Simulation summary

HISS run on YRh4Si2 (P42/mnm), Al substituting for Si, 1 in 8 finished: density of states within about 0.4 eV of the Fermi energy = 0.399 states/eV per atom
DFT-r2SCAN run on Ag1 F6 Rh1 (R3̄, #148), Pb-for-Ag substitution, 1 out of 4 finished: density of states within about 0.4 eV of the Fermi energy = 0.455 states/eV per atom, spin polarization near E_F = -79.01 %, total spin magnetic moment of the cell = 7 Bohr magnetons, maximum atom-resolved spin moment = 0.780 Bohr magnetons
DFT-HSE06 run on Nb4 Ta3 Zr1 (P4/mmm, #123) finished: density of states within about 0.4 eV of the Fermi energy = 1.242 states/eV per atom
DFT-r2SCAN run on Ba1 Ge4 Rh6 (P6̄m2, #187), neutral Ba antisite on the Rh site (5-fold site), calculated in a cell of 33 atoms finished: density of states within about 0.4 eV of the Fermi energy = 0.418 states/eV per atom
DFT (LDA) run on N3 O1 Y8 (C222, #21) finished: density of states within about 0.4 eV of the Fermi energy = 0.836 states/eV per atom
DFT-PBEsol run on Fe2 Ni3 Pt2 (I4/mmm, #139), Zn-for-Pt substitution, 1 out of 10 finished: density of states within about 0.4 eV of the Fermi energy = 1.211 states/eV per atom, spin polarization near E_F = -43.93 %, total spin magnetic moment of the cell = 37.9 Bohr magnetons, maximum atom-resolved spin moment = 2.706 Bohr magnetons
DFT-PBEsol run on Y2AuCuSi2 (P-6m2) finished: density of states within about 0.4 eV of the Fermi energy = 0.466 states/eV per atom
BEEF-vdW run on Nb1 S3 Se1 Sn1 (P3m1, #156), Sb-for-Sn substitution (next to 6 S), 1 out of 6 finished: density of states within about 0.4 eV of the Fermi energy = 0.416 states/eV per atom
r2SCAN+rVV10+SOC run on C5 Nb4 W2 (C2, #5), N-for-C substitution (site 4 of 5), 1 out of 15 finished: density of states within about 0.4 eV of the Fermi energy = 0.400 states/eV per atom
DFT-PBEsol run on full-Heusler MnCo₂Si, Pd-for-Si substitution, 1 out of 8 finished: density of states within about 0.4 eV of the Fermi energy = 0.531 states/eV per atom, spin polarization near E_F = 48.13 %, total spin magnetic moment of the cell = 36.21 Bohr magnetons, maximum atom-resolved spin moment = 2.898 Bohr magnetons
rMS-RPBEl run on Ag3 Pt1 (Pm3̄m, #221) (remark: doubtful) finished: density of states within about 0.4 eV of the Fermi energy = 0.310 states/eV per atom
DFT-HSE06 run on Ag1 Ba2 Mg3 (R3̄m, #166), Sr-for-Ba substitution, 1 out of 8 finished: density of states within about 0.4 eV of the Fermi energy = 0.741 states/eV per atom
HISS run on As2 Hf3 Sb2 Zr1 (P3m1, #156), neutral Hf antisite on the Zr site, calculated in a cell of 32 atoms finished: density of states within about 0.4 eV of the Fermi energy = 0.219 states/eV per atom
DFT-HSE06 run on Nb5 Ru3 (P4/mmm, #123), neutral Ru-site vacancy (site 1 of 2), calculated in a cell of 32 atoms finished: density of states within about 0.4 eV of the Fermi energy = 0.832 states/eV per atom
DFT-HSE06 run on U4B3C5 (Pmm2), Sc substituting for U (site 1 of 4), 25% Sc finished: density of states within about 0.4 eV of the Fermi energy = 0.434 states/eV per atom
WC run on Au1 Cu3 Zn4 (P4/mmm, #123), In-for-Zn substitution, 1 out of 16 finished: density of states within about 0.4 eV of the Fermi energy = 0.240 states/eV per atom